Computed values

At the DFT (r2SCAN) level, Ni9SiB2 in Pnma shows a modulus of rigidity of 72 GPa and a Young modulus of 195 GPa. At the r2SCAN+rVV10 level, Na18Mg18RhSnBi16 in P4mm shows a modulus of rigidity of 15 GPa and a Young modulus of 37 GPa. At the r2SCAN+rVV10 level, Al2Si4O10(O2) in P-1 shows a modulus of rigidity of 40 GPa and a Young modulus of 98 GPa. At the r2SCAN+rVV10 level, BaVO3Cl in Pnma shows a modulus of rigidity of 30 GPa and a Young modulus of 78 GPa. According to r2SCAN+rVV10, C4H2B3N3 in R3m has a modulus of rigidity of 97 GPa and a Young modulus of 235 GPa. At the DFT (r2SCAN) level, CoIr3 intermetallic in Pm-3m shows a modulus of rigidity of 185 GPa and a Young modulus of 465 GPa. According to DFT-PBEsol, rock-salt ThC has a modulus of rigidity of 75 GPa and a Young modulus of 191 GPa. According to DFT-PBEsol, Ba2BiScO6 in Fm-3m has a modulus of rigidity of 85 GPa and a Young modulus of 212 GPa. According to r2SCAN+rVV10, Rb2K4Mg3Si3Te6Se6 in Cmm2 has a modulus of rigidity of 13 GPa and a Young modulus of 33 GPa. According to r2SCAN+rVV10, the manganese hafnium selenide MnHf3Se7 in P-3 has a modulus of rigidity of 30 GPa and a Young modulus of 72 GPa. According to r2SCAN+rVV10, YAlSiTe in P-3m1 has a modulus of rigidity of 20 GPa and a Young modulus of 52 GPa. According to DFT (r2SCAN), AlGeTaO6 in Pbcn has a modulus of rigidity of 143 GPa and a Young modulus of 361 GPa. At the DFT (r2SCAN) level, Sc6SeS5 in C2/m shows a modulus of rigidity of 57 GPa and a Young modulus of 143 GPa. At the r2SCAN+rVV10 level, Ba4AsTe2Br in R-3m shows a modulus of rigidity of 14 GPa and a Young modulus of 36 GPa. At the DFT (r2SCAN) level, Ni5Zn3Ga2 intermetallic in C2/m shows a modulus of rigidity of 38 GPa and a Young modulus of 106 GPa. At the r2SCAN+rVV10 level, Cs3Ca2F7 in I4/mmm shows a modulus of rigidity of 14 GPa and a Young modulus of 37 GPa.